Within r2SCAN on r2SCAN+rVV10 geometries, an O atom (in OH; bonded to H, and to 3 Co of the surface) of the adsorbed product of the step H2O → OH* + H* (H2O dissociates at a bond to H) on bare Co(0001) surface (adsorbed at an areal density of 1.19/nm²) (remark: the product may have lower forms) is found to have a Bader charge on O in the ground state of -1.26 e, an atoms-in-molecules (AIM) charge on O with the core vacancy present and its charge counted of -1.03 e and a Bader electrons gained by the adsorbate upon core-hole creation (overestimates the charge transfer) of 0.45. Within hybrid DFT (HSE06), the vacancy-Sc pair (VO–ScHf) in Hf1 O4 Zr1 (space group Pc) (polar orthorhombic phase, Hf and Zr in alternate (001) planes, charge +2, spin 1/2, on the O site with 2 Hf and 1 Zr at a mean 2.11 Å, about C1 symmetry, nucleus: Sc with 6 O at 2.05 to 2.24 Å, part of the defect, 2.24 Å from the atom with the most spin) is found to have a site spin magnetisation (Voronoi-cell integration) of -0.008 electrons, a Ns↑ − Ns↓ in the atom's PAW sphere of -0.001 electrons, a site-projected net spin of p character (PAW sphere) of -0.001 electrons and an atomic d spin population ρd (PAW sphere) of -0.008 electrons. Within PBE0-D3(BJ)/SMD//B3LYP-D4, Si–O bond cleavage in Si(OH)3-OSi(OH)2F (a cluster model of SiO2) by HF together with H3O⁺ in aqueous solution (3 extra explicit H2O, [preassociated etchant] = 1 M, associative alternative to the lowest-energy path found) (remark: this method missed its lab check) is found to have a largest free energy barrier at 25 °C measured from the reactants or any preceding minimum of 61.4 kJ mol⁻¹. Within DD-PBE0 on HSE06 geometries, Hg on Zr's site in monoclinic ZrO2 (space group P21/c) (charge -1, spin 1/2, about C1 symmetry, nucleus: Zr with 7 O at 2.06 to 2.29 Å, 2.11 Å from the atom with the most spin) (remark: this charge is never the stable one) is found to have a ⁹¹Zr quadrupole coupling constant CQ of -24.3 MHz and a site spin magnetisation (Voronoi-cell integration) of -0.004 electrons. Within PBEsol on rescaled r2SCAN geometries, O trapped at a vacancy of N in N5 Ta4 (space group I4/m) (lowest-energy N site) (remark: not checked against measurements) is found to have a log₁₀ cv for 50% O trapping at 100 °C (cv in vacancies per host atom) of -70.6, a log₁₀ cv for 50% O trapping at 400 °C (cv in vacancies per host atom) of -39.3 and a log₁₀ cv for 50% O trapping at 800 °C (cv in vacancies per host atom) of -24.8. Within r2SCAN-D4/SMD//B3LYP-D4 with no outer waters, the aqueous conversion of [WCl2(OH)3(H2O)]⁻ (octahedral, triplet) to [WOCl2(OH)(H2O)]⁻ (trigonal bipyramidal, singlet) (equation balanced using liquid H2O) (remark: not checked against measurements) is found to have a standard Gibbs energy change at 25 °C of 66.6 kJ mol⁻¹. Within r2SCAN with a full core hole, an O atom (neighbours Ga at 1.83 Å (which has 4 O), Ga at 1.87 Å (5 O), Ga at 2.01 Å (6 O)) in amorphous 1:4:1 indium-gallium-zinc oxide (quenched structure 2, no defects, broadening of 1 eV, energy axis shifted so the ZnO peak matches experiment) (remark: not checked against measurements; a learned potential made the glass) is found to have an O K-edge XANES peak height (absolute cross section, peak 1 of 2) of 1.40 Mb and an O K-edge XAS intensity at the top of peak 2 of 2 (as a cross section) of 0.68 Mb. One impact of a neutral 25 eV Ar atom on (001) surface of monoclinic HfO2, bare and reconstructed (impinging normally, impact parameters 1.65 Å (O, 0.1 Å below the top) and 1.17 Å (O, 1.7 Å below the top), slab 0 K, depth below the host's uppermost atom, negative if above) was studied in r2SCAN molecular dynamics (remark: the total energy wasn't well conserved; one trajectory, not a mean), where its change in potential energy ΔU at t = 34.6 fs equals 7.72 eV, its change in potential energy ΔU at t = 40.8 fs equals 8.57 eV, its change in potential energy ΔU at t = 85.1 fs equals 13.44 eV, its change in potential energy ΔU at t = 143.1 fs equals 12.61 eV, its change in potential energy ΔU at t = 185.1 fs equals 10.61 eV and its change in potential energy ΔU at t = 242.1 fs equals 11.74 eV. the aqueous conversion of [Hf(C6H5O3)(OH)3(H2O)] (distorted octahedral, singlet, ligand bound by 1 carbonyl O and 1 phenolic O) to [Hf(C6H5O3)(OH)3] (trigonal bipyramidal, singlet, ligand bound by 1 carbonyl O and 1 phenolic O) (balanced by liquid water; ligand, in any protonation state: maltolate) was studied in r2SCAN-D4/SMD//B3LYP-D4 with no outer waters (remark: not checked against measurements), where its standard Gibbs energy change at 25 °C equals 16.5 kJ mol⁻¹. Within RPBE on rescaled r2SCAN geometries, a free-standing 0.37 nm thick (10-10) film of Nb1 Si2 (space group P6222) (atomic layers: 5, termination: Si on both faces, as-cut spacing to next Si layer: 0.66 Å, temperature: 300 K, transport direction: [0001]) (remark: not checked against measurements) is found to have a Sharvin conductance per unit width of 1.84 G₀/nm, a ballistic conductance per unit cross-sectional area of 0.382 ×10¹⁵ S/m², a ballistic conductance per unit area relative to bulk of 1.12 and a conductivity relative to bulk at the same constant relaxation time of 1.15. Cl_S-doped cubic ZnS (F-43m) at 3.12% S-site occupancy (8.0×10^20 cm^-3) (periodic dopants in the neutral charge state, lattice vectors of the r2SCAN-relaxed undoped host) was studied in DFT (r2SCAN) (remark: the same calculation in HSE06 missed its lab check), where its SOC-induced change in the optical effective mass (undoped host, rigid-band approximation, same electron concentration) equals 0.0 %. The vacancy-Ti pair (VIn–TiIn) in cubic In2O3 (6-fold O-coordinated In site (mean distance 2.18 Å) and 6-fold O-coordinated In site (mean distance 2.19 Å), total magnetic moment 2 μB for q = +2 and 1 μB for q = +1) was studied in DFT (r2SCAN) (remark: the same atoms are lower as another defect; one charge would lose its carrier to a band; such values missed their lab check), where its accepting-mode phonon energy ħΩ for charge state +2, along the +2/+1 configuration coordinate equals 22 meV, its relaxation energy in charge state +1, from the equilibrium geometry of charge state +2 equals 0.63 eV, its Huang–Rhys S of the final charge state +1 after a vertical transition at the geometry of charge state +2 equals 17, its accepting-mode phonon energy ħΩ for charge state +1, along the +2/+1 configuration coordinate equals 29 meV and its emission linewidth at 0 K for electron capture by the +2 charge state equals 0.41 eV.